DFT results

a single Ti adatom at a B step (with a triangular microfacet) of Pd(111) was studied in PBEsol (remark: the adatom is metastable, as it's lower once it enters or rearranges the surface; the program warned about an electronic state), where its distance to the nearest Pd atom (at the step's foot) equals 2.35 Å, its Bader charge (at the step's foot) equals 1.34 e and its magnitude of its Hirshfeld spin moment (at the step's foot) equals 0.00 μB.